First-principles data

HSE06 hybrid DFT gives cubic K2LaO6I (Fm-3m) an enthalpy of formation of -1.71 eV atom⁻¹.
DFT (PBEsol) gives the (101) surface of Zr2TiGa2 (P4/mbm) (5.0 Å film) a net magnetic moment μ of 0.00 μB per atom.
HSE06 hybrid DFT predicts that tetragonal Bi2O2Se (I4/mmm) has a calculated widest gap in the density of states around E_F of 1.109 eV and a calculated energy gap between occupied and unoccupied states of 1.109 eV.
SCAN+rVV10 gives the tetragonal MgPd8 (110) surface (I4/mmm) (film thickness 11.7 Å) a work function φ of 5.08 eV.
optB88-vdW predicts that neutral interstitial oxygen (O(i)) in trigonal AuCu2Sn3 (P-3m1) (36 atoms/cell) has a N(E) within ~0.4 eV of E_F of 0.340 states/eV per atom.
r²SCAN+D4 gives tetragonal ordered Cd0.8Zn0.2Te (I-4) a CBM effective mass of 0.09 m_e.
r2SCAN meta-GGA gives a neutral vacancy on the niobium sublattice (VNb) (site 3 of 5) in orthorhombic ordered NbAs0.375P0.625 (Cmm2) (32-atom supercell, referenced to the pure elements) a ΔE_f of 4.75 eV.
DFT-LDA predicts that the monoclinic VMo2 (001) surface (C2/m) (film thickness 4.4 Å) has a work function φ of 5.04 eV.
HSE06 hybrid DFT predicts that orthorhombic KGaSb4 (Pnma) has a calculated widest gap in the density of states around E_F of 0.798 eV and a calculated energy gap between occupied and unoccupied states of 0.798 eV.
HSE06 hybrid DFT gives Mn5Rh (P-62m) a N(E) within ~0.2 eV of E_F of 0.842 states/eV per atom.
DFT (PBEsol) gives the tetragonal Ti2NbSb (110) surface (P4/mmm) (film thickness 9.7 Å) a work function φ of 4.32 eV.
DFT (PBEsol) predicts that the tetragonal CaIn2Ir4Sn4 (001) surface (I-42m) (film thickness 4.8 Å) has a work function φ of 4.57 eV.
DFT (PBEsol) predicts that neutral interstitial hydrogen (H(i)) in triclinic PtInF6 (P-1) (32 atoms/cell) has a max. displacement of host atoms of 1.046 Å.
DFT (PBEsol) predicts that PdNi2 (Immm) has a volume of 11.9 A^3/atom.
r2SCAN meta-GGA predicts that Cl substituting for F (site 1 of 2) in NaCoF3 (Cmcm) (1 in 18) (remark: doubtful: the cell isn't fully relaxed) has a substitution energy E_sub of 2.79 eV.
LAK gives a sulfur substitutional on chlorine (SCl) (site 2 of 2) in rhombohedral RbCl (R3m) (x_S = 7.14%) a total spin moment per cell of 1 Bohr magnetons.